Calculated properties

HSE06 run on near-interface regular oxygen atom, a-Al2O3 on a-InGaZn4O7, 1.9 Å into the amorphous Al2O3 from interface 1, total charge +1, reaction: O-H → H on another O, sought towards the channel's middle (remark: one path at one site in one model; the products have a lower arrangement; not checked against measurements) finished: reverse barrier = 0.68 eV, reaction energy (final less initial state) = 0.92 eV
rev-vdW-DF2//r²SCAN+rVV10 run on (100)-oriented β-ZrF4 surface, reaction ZrBr4* → Zr vacancy + ZrBr4(g) at a top Zr atom (originally bonded to 6 F), 1.54 nm² cell (remark: not checked against measurements; a state may be metastable) finished: desorption energy of the etch product = 1.10 eV
CCSD(T)//PBE0-D3(BJ) run on gas-phase reaction TiCl3I → TiCl2I + Cl finished: bond dissociation enthalpy at 298 K = 378.0 kJ/mol
DD-RSH-CAM run on wurtzite GaN [P63mc], Fe on Ga's site (remark: a charge may not be stable; this method missed its lab check) finished: highest stable charge = 1 e
ωB97M-V//ωB97X-D3(BJ) run on process e⁻ + HfF2(NH2) → HfF2 + NH2⁻ (dissociative attachment, gas phase) (remark: not checked against measurements; the spin-orbit correction may lower a closed shell slightly too much) finished: thermochemical threshold energy at 0 K = 3.64 eV
r²SCAN+rVV10 run on Ta(NMe2)5 adsorbed on bare bixbyite In2O3(111), coverage 0.56 per nm², intact (remark: partly dissociated, with a bond stretched by over 18%) finished: deformation energy of the surface = 1.51 eV, deformation energy of the adsorbate = 4.24 eV, interaction energy of the deformed adsorbate and surface = -7.93 eV, nonlocal dispersion term of the adsorption energy = -1.19 eV
rev-vdW-DF2//r²SCAN+rVV10 run on amorphous Si3N4 with 4.3 F and 4.3 NH per nm², reaction MoCl5 → MoCl4* + Cl* (opening one of the surface's Si-N bonds), 1.16 nm² cell (remark: r2SCAN+rVV10 missed its lab check on barriers; its edge-sharing tetrahedra may be unusually reactive; one patch of a glass that a learned potential made; the slab has a lower form) finished: activation barrier (from the adsorbed state) = 0.49 eV, transition-state energy (relative to the separated reactants) = -0.34 eV
LDA run on rutile TiO2, (111) film clamped to the lattice of SnO2, space group Cc, the ideal rutile cell's axes a ≤ b, single domain at 0 K and fixed strain (remark: the same calculation in r2SCAN+rVV10 missed its lab check; the cell is polar, so this may be a frozen ferroelectric's response; undoped rutile TiO2 comes out much too soft) finished: mean static permittivity = 110, static permittivity normal to the film = 144, static permittivity along a = 70.2, static permittivity along b = 70.2, static permittivity along c = 191
ωB97M-V//ωB97X-D3(BJ) run on SiHF → SiF + H (gas phase) (remark: not checked against measurements) finished: bond dissociation energy at 0 K = 3.18 eV
B3LYP-D4/C-PCM run on first activated complex formed as HF breaks the Si–N bond of Si(NH2)2(OH)–NHSiH3 (a cluster mimicking silicon nitride) in aqueous medium, 3 further explicit waters, etchant at 1 mol/L, associative path; at this point: Si-O forms finished: Si-N distance (bond to the leaving group) = 1.715 Å, magnitude of the imaginary frequency = 136 cm-1, Si-O distance (forming bond) = 2.358 Å, angle between the forming bond and the bond to the leaving group = 83 degrees
r²SCAN on r²SCAN+rVV10 geometries run on amorphous HfO2 with 6.7 OH groups/nm², Sn atom (bonded to 4 N, and to O of the surface) of intact adsorbed Sn(NMe2)4, coverage 0.84 per nm² (remark: one small patch, and a learned potential made the glass; at best metastable, as a reacted form is lower; a bond of the surface opens) finished: Bader charge of Sn (ground state) = 2.22 e, Bader charge of Sn (with the core hole, counting its charge) = 2.43 e, adsorbate's gain of Bader electrons with the core hole (which overstates the charge transfer) = 0.17
binary-encounter-Bethe (BEB) theory on Hartree-Fock orbitals with an ωB97M-V threshold run on gaseous MoO2EtCl, name: chloro(ethyl)dioxomolybdenum (remark: not checked against measurements; Hartree-Fock's electronic state may differ from DFT's) finished: peak total electron-impact ionization cross section = 14.0 Å², electron energy at the peak of the ionization cross section = 85 eV